DFT results

Task: estimate the transition-state theory on r2SCAN+rVV10 (no better than guessing on published processes) result for the initial uptake of (1,3-cyclohexadiene)(p-cymene)ruthenium after the inhibitor bis(dimethylamino)dimethylsilane (100 Pa; a full layer wherever it stays) on bare Ru(0001) versus methylated amorphous SiO2 (a model of SiOCH), with 2.8 Si-CH3 and 1.4 OH per nm² (precursor at 10 Pa) (remark: this method missed its lab check on sticking probabilities; first steps on ideal surfaces, not a film's selectivity; one patch of a glass that a learned potential made; the limits are for a further step that takes 1 s or no time; the slab may have a lower form; this approach missed its lab check on selectivity; uptake on Ru(0001) may be too high; uptake on SiOCH is rough).
Answer: lower bound on the uptake rate on Ru(0001) relative to that on SiOCH at 150 °C, as log10 -0.3, lower bound on the uptake rate on Ru(0001) relative to that on SiOCH at 250 °C, as log10 -0.2, lower bound on the uptake rate on Ru(0001) relative to that on SiOCH at 350 °C, as log10 -0.1, orders of magnitude by which uptake on Ru(0001) is faster than on SiOCH at 150 °C, upper limit 1.2, orders of magnitude by which uptake on Ru(0001) is faster than on SiOCH at 250 °C, upper limit 1.1 and orders of magnitude by which uptake on Ru(0001) is faster than on SiOCH at 350 °C, upper limit 2.5